First-principles data

At the r2SCAN+rVV10 shifted to the HSE06 gap level, Cs₂LiCuCl₆ (space group I4/mmm) shows a refractive index perpendicular to the c axis at 589 nm of 0.88 and a n (E ∥ c, λ = 589 nm) of 0.87.
According to r2SCAN, NiGeAs (space group Pmn2₁) has an imaginary part of the interband dielectric function at 0.5 eV of 14, an imaginary part of the interband dielectric function at 0.75 eV of 17, an imaginary part of the interband dielectric function at 1 eV of 22, an imaginary part of the interband dielectric function at 1.25 eV of 25, an imaginary part of the interband dielectric function at 1.5 eV of 23 and an imaginary part of the interband dielectric function at 2 eV of 29.
According to r2SCAN+U shifted to the HSE06 gap, Y₂MgCrO₆ (space group P-1) has a static refractive index n(0) of 2.11, an ε_inf of 4.47, a refractive index at 589 nm of 2.20, a double refraction at long wavelengths of 0.155, a birefringence Δn at 589 nm of 0.229 and a photon energy at which the direct absorption coefficient reaches 1 μm⁻¹ of 2.67 eV.
According to r2SCAN, MnCo4Ga5 (space group P4/mmm) has a shear modulus G of 75.5 GPa, a tensile modulus of 194 GPa, a Poisson's ratio of 0.29, a crystallographic density D_x of 8.79 g/cm3, a bulk modulus under hydrostatic loading of 153 GPa and a universal elastic anisotropy (A_U) of 1.1.
At the r2SCAN+U level, LaMgNiFeO6 (space group Pc) shows a logarithmic volume derivative of the magnetic moment of 0.38 and a bulk modulus under hydrostatic loading of 170 GPa.
At the r2SCAN+U level, BiFe₂SnO₆ (space group P1) shows a hole effective density of states (Nv) at 300 K of 5.9e+20 per cm³, an E(VB) − E(VB−1) in the spin channel of the valence-band maximum of 0.76 eV and a depth of the opposite-spin valence-band top below the VBM of 0.69 eV.
According to r2SCAN+rVV10, La₆SbAs₂P₃ (space group C2/m) has a Fermi-level DOS projected onto La 5d orbitals (per eV per La atom) of 0.035, a Fermi-level DOS projected onto La 4f orbitals (per eV per La atom) of 0.009, a Fermi-level DOS projected onto Sb 5s orbitals (per eV per Sb atom) of 0.00, a Fermi-level DOS projected onto Sb 5p orbitals (per eV per Sb atom) of 0.090, a Fermi-level DOS projected onto As 4s orbitals (per eV per As atom) of 0.00 and a Fermi-level DOS projected onto As 4p orbitals (per eV per As atom) of 0.026.
At the r2SCAN level, La₄ZrZn₅ (space group P4/mmm) shows a product of resistivity and electron mean free path along the least favourable axis of 39.4 ×10⁻¹⁶ Ω m².
According to r2SCAN, Pd3Bi2Te2 (space group C2/m) has a mean Pd Bader volume of 19.3 Å3, a mean Bi Bader volume of 25.8 Å3 and a mean Te Bader volume of 29.6 Å3.
At the r2SCAN level, Mo₂Pt₉Zn (space group P4/mmm) shows a Fermi-level DOS projected onto Mo 4d orbitals (per eV per Mo atom) of 1.53, a Fermi-level DOS projected onto Pt 5d orbitals (per eV per Pt atom) of 0.58 and a Fermi-level DOS projected onto Zn 3d orbitals (per eV per Zn atom) of 0.005.
At the r2SCAN level, Ti₂MnCoPt₂Al₂ (space group P-4m2) shows a logarithmic volume derivative of the magnetic moment of 1.76 and a bulk modulus under hydrostatic loading of 194 GPa.
According to r2SCAN, Ti₃AlO (space group Cmcm) has an unscreened Drude plasma frequency ħω_p of 3.07 eV, a smallest principal value of unscreened ħω_p of 2.12 eV, an energy of the lowest plasmon mode of 16.58 eV, a solar absorptivity of the opaque material of 45 %, a visible light transmittance of a 10 nm film of 23 % and a spectral width of the hyperbolic regime of 0.00 eV.
At the r2SCAN+rVV10 level, AcIBrF (space group R3m) shows a m_e* (∥ ab) of 0.57 m₀ and an effective electron mass in the c direction of 1.6 m₀.
According to r2SCAN, MnFeRuGa (space group Cm) has an elastic stiffness constant C44 of 68.9 GPa, an elastic stiffness constant C55 of 52.5 GPa, an elastic stiffness constant C66 of 102 GPa, an elastic stiffness constant C15 of 60.4 GPa, an elastic stiffness constant C25 of -36.7 GPa and an elastic stiffness constant C35 of -15.4 GPa.
According to r2SCAN+rVV10 shifted to the HSE06 gap, K₃Au₃Sb₂ (space group R-3m) has a refractive index perpendicular to the c axis at 589 nm of 4.35 and a n (E ∥ c, λ = 589 nm) of 4.84.
At the r2SCAN level, Y₂MgZn₆ (space group P-3m1) shows a perceptual lightness L* of 80, an a* value of 6, a CIELAB b* (+ yellow, − blue) of 4 and a C*_ab of 7.
At the r2SCAN+rVV10 level, PuBr3 (space group C2/m) shows a net magnetic moment μ of 1.25 μB per atom.
At the r2SCAN level, Lu5NiPb3 (space group P63/mcm) shows an EFG tensor eigenvalue V_zz for Ni of -2.29 ×10²¹ V/m², a η_Q(Ni) of 0.00, an absolute value of the nuclear quadrupole coupling constant of nickel of 8.95 MHz, a highest pure quadrupole resonance frequency of nickel of 4.48 MHz, an EFG tensor eigenvalue V_zz for Pb of 27.8 ×10²¹ V/m² and a η_Q(Pb) of 0.31.
At the HSE06 level, ordered Rb₁.₅K₀.₅MgH₄ (space group P-3m1) shows a calculated direct band gap of 5.18 eV and a calculated band gap in the presence of spin-orbit coupling of 4.94 eV.
According to r2SCAN shifted to the HSE06 gap, CaPu(PO₄)₂ (space group C2/m) has an index of refraction along b at a wavelength of 589 nm of 1.78, a principal refractive index at 589 nm (21° from a) of 1.79 and a principal refractive index at 589 nm (axis inclined 21° to c) of 1.84.
According to r2SCAN, Cu₄AuZn (space group P2₁/m) has an ε_1 at 633 nm of -16 and an imaginary part of the dielectric function at 633 nm of 9.3.
According to r2SCAN, MgHf₂MnIr₂Al₂ (space group P-4m2) has a DOS at the Fermi level of 0.17 per eV per atom.
At the r2SCAN level, Co2NiAl3 (space group P4/mmm) shows a Fermi-level DOS projected onto Co 3d orbitals (per eV per Co atom) of 0.39, a Fermi-level DOS projected onto Ni 3d orbitals (per eV per Ni atom) of 0.41 and a Fermi-level DOS projected onto Al 3p orbitals (per eV per Al atom) of 0.15.
According to r2SCAN, Ti₄MoSe₄ (space group I4/m) has an unscreened Drude plasma frequency ħω_p of 2.43 eV, a smallest principal value of unscreened ħω_p of 2.33 eV, an energy of the lowest plasmon mode of 21.43 eV, a solar absorptivity of the opaque material of 47 %, a visible light transmittance of a 10 nm film of 28 % and a spectral width of the hyperbolic regime of 0.00 eV.